Simulation summary

single V atom on freestanding pristine monolayer 1H-MoTe₂, at the saddle point for penetration through the sheet by r2SCAN+rVV10 => distance from the sheet's mid-plane 2.39 Å, V Bader charge 0.85 e, Hirshfeld-partitioned spin magnetization on V 2.56 μB, net spin moment 3 μB, distance of closest approach between V and Te atoms 2.49 Å, distance of closest approach between V and Mo atoms 2.57 Å
one Cd atom on free-standing pristine monolayer h-BN, where it lands by r2SCAN+rVV10 (remark: this method missed its lab check) => distance from the sheet's mid-plane 3.32 Å
single Ga atom on free-standing graphene with a V4 pore formed by removing a C atom together with its three nearest neighbours, 6 rim atoms each capped by one H, at the saddle point for penetration through the sheet by r2SCAN+rVV10 => distance from the sheet's mid-plane 0.00 Å, Ga Bader charge 0.72 e, Hirshfeld-partitioned spin magnetization on Ga 0.09 μB, net spin moment 1 μB, distance of closest approach between Ga and C atoms 2.08 Å, E_def(sheet) 1.81 eV
single Fe atom on freestanding graphene containing a 21.8° tilt grain boundary composed of 5-7 rings, at the relaxed adatom position by r2SCAN+rVV10 (remark: this method missed its lab check) => distance from the sheet's mid-plane 1.40 Å
single Ca atom on free-standing ML 1H-NbS₂ with one empty S column, at the relaxed adatom position by rev-vdW-DF2 (remark: the same calculation in r2SCAN+rVV10 missed its lab check) => distance from the sheet's mid-plane 2.71 Å
one boron atom on defect-free free-standing hexagonal bilayer SiO₂, at the transition state for permeation by r2SCAN+rVV10 => distance from the midplane of the sheet 1.28 Å, Bader charge q on the B atom -0.03 e, magnetic moment in the PAW sphere of B 0.43 μB, minimum B(guest)–O(sheet) distance 2.66 Å, minimum B(guest)–Si(sheet) distance 2.97 Å, largest sheet-atom displacement 0.08 Å
one V atom on free-standing pristine monolayer 1H-WSe2, where it lands by r2SCAN+rVV10 (remark: this method missed its lab check) => distance from the sheet's mid-plane 3.02 Å
single Al atom on freestanding graphene with a four-atom vacancy (one C atom and its three neighbours missing), at the relaxed adatom position by r2SCAN+rVV10 (remark: this method missed its lab check) => distance from the sheet's mid-plane 2.07 Å
one Sb atom on free-standing pristine monolayer InSe, at the transition state for passing through by r2SCAN+rVV10 => distance from the sheet's mid-plane 0.57 Å, Sb Bader charge -0.07 e, Hirshfeld-partitioned spin magnetization on Sb 0.41 μB, net spin moment 1 μB, distance of closest approach between Sb and Se atoms 2.58 Å, distance of closest approach between Sb and In atoms 2.81 Å
one molybdenum atom on an unsupported, defect-free monolayer of InSe, at the relaxed adatom position by r2SCAN+rVV10 (remark: this method missed its lab check) => distance from the sheet's mid-plane 4.36 Å
one Pd atom on free-standing pristine monolayer 1T-HfSe2, at the transition state for passing through by r2SCAN+rVV10 => distance from the sheet's mid-plane 0.11 Å, Pd Bader charge -0.37 e, Hirshfeld-partitioned spin magnetization on Pd 0.00 μB, net spin moment 0 μB, distance of closest approach between Pd and Se atoms 2.45 Å, distance of closest approach between Pd and Hf atoms 2.50 Å
single Ru atom on freestanding monolayer 1H-MoS₂ with a V_Mo defect, at the global minimum of the potential energy surface by r2SCAN+rVV10 => distance from the sheet's mid-plane 0.00 Å, Ru Bader charge 0.61 e, Hirshfeld-partitioned spin magnetization on Ru 0.00 μB, net spin moment 0 μB, distance of closest approach between Ru and S atoms 2.31 Å, distance of closest approach between Ru and Mo atoms 2.97 Å
single Ti atom on freestanding graphene containing a 21.8° tilt grain boundary composed of 5-7 rings, at the saddle point for penetration through the sheet by r2SCAN+rVV10 => distance from the sheet's mid-plane 0.35 Å, Ti Bader charge 1.67 e, Hirshfeld-partitioned spin magnetization on Ti 0.00 μB, net spin moment 0 μB, distance of closest approach between Ti and C atoms 1.82 Å, E_def(sheet) 7.97 eV
single Ag atom on suspended pristine single-layer 1H-WSe₂, 2% biaxial tension applied, at the relaxed adatom position by r2SCAN+rVV10 (remark: this method missed its lab check) => distance from the sheet's mid-plane 3.76 Å
isolated Pd atom on suspended single-layer h-BN containing a V_B, strained 2% biaxially in tension, at the relaxed adatom position by r2SCAN+rVV10 (remark: this method missed its lab check) => distance from the sheet's mid-plane 1.13 Å
single He atom on freestanding graphene with a pore formed by removing one C₆ ring and replacing the 6 edge atoms with N, at the transition state for permeation by r2SCAN+rVV10 => distance from the midplane of the sheet 0.01 Å, lateral dist. to defect center 0.00 Å, Bader charge q on the He atom -0.02 e, minimum He(guest)–N(sheet) distance 2.84 Å, pore dilation (average lateral displacement of the closest sheet atoms away from the guest species) 0.00 Å, largest sheet-atom displacement 0.00 Å